Calculated properties

Formula & Space group & Functional & Remark & Highest phonon wavenumber at q = 0 (without LO–TO splitting) [1/cm] \\
\hline
MnPd$_3$Al$_4$ & P4/mmm & PBEsol & without LO-TO splitting & 326 \\
TaGaOCl4 & C2 & rVV10 & without LO-TO splitting & 511 \\
RuPtZnAl & F$\bar{4}$3m & PBEsol & without LO-TO splitting & 305 \\
BiSbSeTe$_2$ & R$\bar{3}$m & rVV10 & without LO-TO splitting & 165 \\